Simulation summary

With DFT (PBEsol), we obtain for a Ge atom occupying a Si lattice site (site 2 of 3) in titanium niobium nickel silicide (TiNbNi2Si4) (P4mm) (site fraction 1/16) an average DOS within approximately ±0.4 eV of the Fermi level of 0.645 states/eV per atom.